Calculated properties

With HISS, we obtain for C₈H₁₂ in C2/c (pressurized to 4 GPa) a theoretical smallest direct gap of 7.997 eV and a hole mass (harmonic mean over directions) of 3.867 m_e.

With HSE06, we obtain for NbIr₃Ga₂ in P4/mmm (pressurized to 5 GPa) a theoretical band gap of 0.00 eV.

Calculations on Ti4Mo3 in Cm (at 10 GPa) with r2SCAN yield a lattice constant a of 9.854 Å, a lattice constant b of 3.123 Å, a lattice constant c of 7.037 Å, a density of 7.444 g/cm³, a mean distance to the nearest neighbour of 2.617 Å and a shortest distance from Mo to its first shell of neighbours of 2.555 Å.

Calculations on argyrodite Li₆PO₅Br (+1% equibiaxial strain in (001)) with HSE06 (remark: doubtful) yield a hole mass (harmonic mean over directions) of 2.515 m_e.

With WC, we obtain for ScIrCoSn in F-43m a density of states within about 0.2 eV of the Fermi level of 0.334 states/eV per atom, a mean Fermi velocity of 4.872 10⁵ m/s, a spin polarisation near the Fermi level of 80.62 % and a largest spin moment on one atom of 1.054 μB.

With BEEF-vdW, we obtain for Pd₂In₃Bi in Fmm2 a formation energy of -0.31 eV/atom.

With r2SCAN, we obtain for Ga₆P₂AsSb₃ in P3m1 a lattice constant a of 4.113 Å, a lattice constant c of 20.39 Å, a density of 5.118 g/cm³ and a mean distance to the nearest neighbour of 2.476 Å.

Calculations on NbPt₂Co in P4/mmm with r2SCAN yield an elastic Debye temperature of 394.8 K.

With r2SCAN, we obtain for ordered Ba₀.₇₅Sr₀.₂₅CuO₂ in Cm (+2% equibiaxial strain in (010)) (remark: doubtful) an energy relative to the unstrained cell of 6.302 meV/atom.

With HSE06, we obtain for Ru₃Pt₂NiAl₂ in P4/mmm (+5.4% [001]/[110] shear strain) a theoretical band gap of 0.00 eV.

Calculations on CoAu5In2Bi2 in P3m1 with PBEsol yield a theoretical band gap of 0.00 eV.

Calculations on S in Cmcm (pressurized to 4.5 GPa) with r2SCAN+D3(BJ) yield an electron effective mass of 0.49 m_e.

Calculations on V2C in I4/mcm (on the lattice of V2B) with r2SCAN yield a density of states within about 0.2 eV of the Fermi level of 0.519 states/eV per atom.

With r2SCAN, we obtain for Mg3Sc2Co2 in C2/m a shortest distance from Mg to its first shell of neighbours of 2.617 Å and a longest distance from Mg to its first shell of neighbours of 3.361 Å.

Calculations on SrCaNI in P-3m1 (P3m1-type order, 50% pairs of dissimilar atoms) with PBEsol+D3 (remark: doubtful: it includes the strain energy of another functional's geometry) yield a formation energy of -1.61 eV/atom.

With rSCAN, we obtain for CdPd₂Ag in Fm-3m a volume of 16.5 Å³/atom.

With r2SCAN, we obtain for FeSn2 in Fmmm a magnetic moment of 0.00 μB/atom.

With rVV10, we obtain for TiSHCl in R3m a theoretical band gap of 1.19 eV.

Calculations on BaBi₂HfO₆ in R3 (cell parameters taken from SrBi₂HfO₆) with HSE06 yield an onset of strong absorption (10 per μm) of 4.206 eV, a reflectance at 589 nm of 14.67 %, a refractive index at 589 nm of 2.242, an extinction coefficient at 589 nm of 0.000, a refractive index at 193 nm of 2.738 and an extinction coefficient at 193 nm of 1.124.

With evGW0@PBEsol, we obtain for YSc₃AlN₅ in Imm2 an onset of strong absorption (10 per μm) of 2.452 eV, a reflectance at 589 nm of 27.01 %, a refractive index at 589 nm of 3.153, an extinction coefficient at 589 nm of 0.177, a refractive index at 193 nm of 2.566 and an extinction coefficient at 193 nm of 1.385.

Calculations on SrAg₂Si₂ in I4/mmm (+2% equibiaxial strain in (001)) with r2SCAN yield a strain normal to the (001) plane of -1.705 %.

With PET-OMat-S (machine-learned potential), we obtain for Sc₂CrNi₉ in P4/mmm (uniaxial strain ∥ [001]: +1.5%, transverse dimensions constant) an energy relative to the unstrained cell of 1.849 meV/atom and a uniaxial stress, positive in tension of 3.242 GPa.

Calculations on Al₂B₄SbPAs₄ in Cm with DD-RSH-CAM+SOC yield a theoretical smallest direct gap of 0.888 eV.

With vdW-DF-cx, we obtain for Co2Ga3 in P-3m1 (-1% uniaxial strain along [0001]) a density of states within about 0.2 eV of the Fermi level of 0.828 states/eV per atom.

With rev-vdW-DF2, we obtain for ordered Hf₀.₂₅Zr₀.₇₅S₁.₅Se₀.₅ in P3m1 a formation energy of -1.62 eV/atom.

Calculations on CaLa2O4 in Fd-3m with PBEsol (remark: without LO-TO splitting) yield a highest zone-center phonon of 478 cm-1.

Calculations on AuHg₂GaTe₄ in I-42m with PET-OMat-S (machine-learned potential) yield an elastic constant C44 of 22.67 GPa, a Poisson's ratio (Hill average) of 0.310, a longitudinal speed of sound in a polycrystal of 2.859 km/s, a transverse speed of sound in a polycrystal of 1.501 km/s and an elastic Debye temperature of 154.3 K.

With HSE06+D3, we obtain for C₁₀H₃₄N₄Li₂O₂₂P₄ in P-1 a volume of 8.4 Å³/atom.

Calculations on Ga₃Se₂ in R-3m with r2SCAN yield a formation energy of -0.32 eV/atom.

With AM05, we obtain for BaZrHf₂O₇ in C2 (cell parameters taken from BaZrTi₂O₇) an electron effective mass of 0.51 m_e.

Calculations on ordered Hf₀.₆Ti₀.₄Se₁.₈Te₀.₂ in P3m1 with LDA (remark: doubtful: the average over energy may be far from the value at the Fermi level itself, and can even change the other way) yield a density of states within about 0.4 eV of the Fermi level of 0.278 states/eV per atom.

Calculations on TiMoCN in P4/mmm (on the lattice of TiZrCN) with PBEsol yield a lowest optical phonon at the zone centre (negative if imaginary) of 116.5 cm⁻¹.